{"formula": "monoclinic ZrO2", "case": "native O interstitial, charge -1, spin 1/2, about C1 symmetry, nucleus: Zr with 8 O at 2.07 to 2.36 Å, 2.21 Å from the atom with the most spin", "xc": "r2SCAN on HSE06 geometries", "remark": "this charge is never the stable one", "CQ(⁹¹Zr) [MHz]": 15.7, "Voronoi spin population of the atom [electrons]": -0.013}
{"formula": "thermal ALD of Ru on Ru(0001) from Ru(EtCp)2, then O3", "case": "doses: 10 Pa for 2 s then 100 Pa for 10 s, with 5 s purges", "xc": "a mean-field microkinetic model on rev-vdW-DF2 (worse than guessing on published processes)", "remark": "this model missed its lab check; the model has no sink for the precursor's carbon, so any that stays limits growth; no sign that the precursor is stable; rests on which adsorbates are assumed to crowd each other; the precursor may go on decomposing, so the real window may end far lower; the film may be impure", "highest temperature of the ALD window, scanned from 50 to 400 °C [°C]": 400}
{"formula": "amorphous In-Ga-Zn-O (In:Ga:Zn = 5:1:3)", "case": "O atom (bonded to 2 In and 1 Ga; 2.91 Å from the defect) at an O vacancy holding two H (charge 0; as two H on metals; the missing O was bonded to 3 In and 1 Zn; nearest metals In at 1.9 Å, In at 2.5 Å, In at 2.5 Å, Zn at 2.6 Å and In at 3.6 Å)", "xc": "HSE06 on r2SCAN geometries", "remark": "such values missed their lab check; a learned potential made the glass", "¹⁷O quadrupole coupling constant (C_Q) [MHz]": 5.44}
{"formula": "elementary step MoO2Cl2* + H* → MoO2Cl* + HCl* on hexagonal MoSi2(10-11) with Si termination", "xc": "rev-vdW-DF2", "remark": "the saddle is only one stage's, and another may be higher; DFT didn't follow the whole path", "Mo–Cl distance in the transition state, breaking bond [Å]": 3.28, "chlorine-hydrogen distance in the activated complex (bond being formed) [Å]": 1.32, "magnitude of the imaginary frequency at the transition state in the rigid-slab approximation [cm^-1]": 62, "total net Bader charge of the adsorbed species in the TS geometry [e]": -1.97, "ΔZPE‡ (forward) [eV]": -0.01}
{"formula": "Si0.5Ge0.5(100)-(2×1), with one Cl on each dimer atom", "case": "etch step (*Ge)GeCl3 + Cl(g) → *Ge• + GeCl4(g) (Cl• breaking the last Ge-Ge back bond; once the site has reacted with 2 Cl2), at a site where one Ge atom starts bonded to Cl at 2.17, Cl at 2.17, Cl at 2.18, Ge at 2.57 Å, 1.22 nm² cell", "xc": "HSE06-D3(BJ)//r2SCAN+rVV10 with a ωB97M-V cluster correction", "remark": "r2SCAN+rVV10 missed its lab check on barriers; a lower path may exist; includes the strain of a crowded layer; one random arrangement of the alloy; semilocal DFT tends to lower or remove radicals' barriers; without the halogen atom's spin-orbit coupling", "transition state energy with respect to the separated reactants [eV]": 0.35}
{"formula": "the aqueous cleavage of the Si-O bond of Si(CH3)3-OSi(CH3)2(OSi(CH3)3) by acid hydrolysis with H3O⁺", "case": "3 further explicit waters, etchant at 1 mol/L, direct path with no adduct", "xc": "ωB97M-V/C-PCM//B3LYP-D4", "remark": "this method missed its lab check; probably too high, as the hydronium must stay beside the bond", "largest free energy barrier at 25 °C measured from the reactants or any preceding minimum [kJ/mol]": 86.1, "log10 of the Eyring rate constant per bond (s⁻¹) at 25 °C and 1 M etchant": -2.3}
{"formula": "hydrolytic cleavage of the tin–oxygen bond of the SnO2 model compound Sn(OH)3-OSn(OH)3 facilitated by aqueous NH3", "case": "hydrolytic pathway, 1 M etchant, 3 added explicit waters", "xc": "ωB97M-V/SMD//B3LYP-D4", "remark": "this method missed its lab check; the change with temperature is unreliable; the metal has fewer neighbors than in many solids, so may react far more easily than its film; the metal may hold too few waters; ωB97M-V's barriers on metals are below measured ones; forms with a further bridge, which can be much lower, were left out", "largest free energy barrier at 80 °C measured from the reactants or any preceding minimum [kJ/mol]": 41.9, "log10 of the Eyring rate constant per bond (s⁻¹) at 80 °C and 1 M etchant": 6.7}
{"formula": "hexagonal HfIr3B4", "sg": "P6_3/m, No. 176", "case": "r2SCAN-optimized geometry", "xc": "GGA-PBEsol", "ballistic conductance per unit area across the (0001) plane [×10¹⁵ S/m²]": 0.528, "ballistic conductance per unit area across the (10-10) plane [×10¹⁵ S/m²]": 0.287, "ballistic conductance per unit area across the (11-20) plane [×10¹⁵ S/m²]": 0.286, "ballistic conductance per unit area across the (10-11) plane [×10¹⁵ S/m²]": 0.488}